Calculated properties

[DFT-r2SCAN] HfFe3O8 (No. 71): highest magnetic moment on any atom = 3.20 μB, saturation magnetic polarisation Js = 0.00 T, E(lowest non-FM order) − E(FM) = -102 meV per magnetic atom